| Crystal | Method | Remark | Thermochemical threshold energy at 0 K [eV] |
|---|---|---|---|
| gas-phase ion-pair formation e⁻ + Sb(NEtMe)2(OH) → Sb(NEtMe)(OH)⁻ + NEtMe⁺ (rearranged) + e⁻ | B2GP-PLYP-D3(BJ)//ωB97X-D3(BJ) | not checked against measurements | 6.55 |
| gas-phase dissociative ionization e⁻ + SbMe2Ph → SbMePh⁺ + CH3 + 2 e⁻ | ωB97M-V//ωB97X-D3(BJ) | not checked against measurements | 9.54 |